We ran derived from HSE06, and from the study of doping limits (r2SCAN, against HSE06's band edges) on brownmillerite barium indium oxide and found that its width of the Fermi-level window between the doping limits is 2.29 eV.
We ran r2SCAN+rVV10 on ScSbTe3 in #160 and found that its mean atomic volume is 31.2 Å3/atom.
When the (112) surface of ZrAg2Si2 in I4/mmm is calculated with r2SCAN, the vacuum work function is 4.53 eV.
We ran RPBE on the (01-12) surface of Pb3V2O8 in R-3m (remark: relaxed again to a volume 9% larger than its try's) and found that its RPBE-calculated hydrogen adsorption energy ΔE_H* is 0.86 eV.